{"formula": "Ni5Cu2Ga", "sg": "I4/mmm", "xc": "DFT-r2SCAN", "maximum ρλ over the transport axes [×10⁻¹⁶ Ω m²]": 12.7, "degree of transport spin polarisation [%]": 56}
{"formula": "Fe5NiIr4", "sg": "P4/mmm, No. 123", "xc": "DFT-r2SCAN", "maximum ρλ over the transport axes [×10⁻¹⁶ Ω m²]": 18.8}
{"formula": "La2Ru2Sn2N", "sg": "C2/m, No. 12", "xc": "DFT-r2SCAN", "maximum ρλ over the transport axes [×10⁻¹⁶ Ω m²]": 63.3}
{"formula": "TaMn2Pt9", "sg": "P4/mmm", "xc": "DFT-r2SCAN", "maximum ρλ over the transport axes [×10⁻¹⁶ Ω m²]": 16.7, "degree of transport spin polarisation [%]": 6}
{"formula": "HfAgIn2", "sg": "P4/mmm, No. 123", "xc": "DFT-r2SCAN", "maximum ρλ over the transport axes [×10⁻¹⁶ Ω m²]": 19.4}
{"formula": "SrAg9Sn2", "sg": "R-3m, No. 166", "xc": "DFT-r2SCAN", "maximum ρλ over the transport axes [×10⁻¹⁶ Ω m²]": 23.7}
{"formula": "CaMg14Bi", "sg": "Amm2, No. 38", "xc": "DFT-r2SCAN", "maximum ρλ over the transport axes [×10⁻¹⁶ Ω m²]": 23.2}
{"formula": "La3NiAg", "sg": "C2/m", "xc": "DFT-r2SCAN", "maximum ρλ over the transport axes [×10⁻¹⁶ Ω m²]": 33.9, "degree of transport spin polarisation [%]": -3}
{"formula": "Ca2CuGa3", "sg": "Pmm2, No. 25", "xc": "DFT-r2SCAN", "maximum ρλ over the transport axes [×10⁻¹⁶ Ω m²]": 25.7}